First-principles data

Calculations on C12H10Cl2HgN2O4 (space group P-1) (-4.5% biaxial strain in the (001) plane) with HSE06+D3 yield a maximum first-shell bond length around mercury of 2.919 Å.

With HSE06, we obtain for HgMgTe$_2$ (space group #31) a maximum first-shell bond length around mercury of 2.852 Å.

Calculations on HgCN$_2$ (space group #14) (-1% (001) biaxial strain) with r2SCAN+rVV10 yield a maximum first-shell bond length around mercury of 2.115 Å.

Calculations on Hg$_3$ZnBeTe$_5$ (space group #6) (-2% (001) biaxial strain) with HSE06 yield a maximum first-shell bond length around mercury of 2.807 Å and a strain perpendicular to the (001) plane of 1.388 %.

Calculations on Hg$_3$Cd$_2$S$_2$Te$_3$ (space group #44) (under an applied pressure of 1.5 GPa) with r2SCAN yield a maximum first-shell bond length around mercury of 3.124 Å and a relative volume change of -2.756 %.

With r2SCAN, we obtain for ZnHgCd$_2$S$_4$ (space group #6) (+3% (001) biaxial strain) a maximum first-shell bond length around mercury of 2.586 Å and a strain perpendicular to the (001) plane of -3.164 %.

Calculations on HgMnF$_2$ (space group #12) (+1% (001) biaxial strain) with PBEsol yield a maximum first-shell bond length around mercury of 3.546 Å and a strain perpendicular to the (001) plane of -1.502 %.

With r2SCAN, we obtain for HgSn$_3$Pb$_2$Te$_6$ (space group #12) (-1.6% uniaxial strain parallel to [010]) a maximum first-shell bond length around mercury of 3.304 Å and a mean lateral strain ε$_{lat}$ of 0.562 %.

With r2SCAN, we obtain for HgTl2PbBr4 (space group C2/m) (-1.5% biaxial strain in the (100) plane) a maximum first-shell bond length around mercury of 3.829 Å and a strain perpendicular to the (100) plane of 2.430 %.